Computed values

Compound & Symmetry & Functional & Optical absorption per unit volume of a small spherical particle in water between 400 and 700 nm [μm²/μm³] & Optical absorption per unit volume of a small spherical particle in water between 700 and 1350 nm [μm²/μm³] \\
\hline
calcium aluminum silicide (Ca3Al2Si4) & C2/m & r²SCAN & 9.5 & 2.5 \\
Pd-Au-Sn compound PdAu2Sn3 & R-3c & r²SCAN & 15 & 3.1 \\